Calculated properties

Compound & Space group & Case & Theory & Remark & Result \\
\hline
HfO$_{2}$ (hafnium oxide) & Pca2$_{1}$, #29 & Ir incorporated on the Hf sublattice (IrHf) & DD-RSH-CAM & - & zero-phonon energy for electron capture at a centre of charge 0 3.87 eV; relaxation energy for electron capture in charge state 0 0.94 eV; mean energy of the phonons coupled to electron capture by a center of charge 0 73 meV; lower bound on the electron–phonon coupling strength (Huang–Rhys S) for electron capture at defect charge 0 12.8; classical barrier for nonradiative electron capture in the 0 charge state 2.30 eV; emission peak energy for radiative electron capture in charge state 0 2.94 eV \\
As$_{2}$Se$_{3}$ & C2/m, #12 & C incorporated on the Se sublattice (CSe), 4i Wyckoff site, 3 As neighbours, mean distance 2.64 Å & r²SCAN+rVV10 with HSE06 band edges & this method missed its lab check on levels & zero-phonon energy for hole capture at a centre of charge -4 0.55 eV; relaxation energy for hole capture in charge state -4 0.12 eV; average phonon energy ⟨ħω⟩ for hole trapping at a defect of charge -4 24 meV; HR factor S, lower limit (h⁺ capture, charge state -4) 5.0; classical NMP hole-capture barrier (initial charge state -4) 0.39 eV; full width at half maximum of the emission band at room temperature for hole capture at charge -4 0.19 eV \\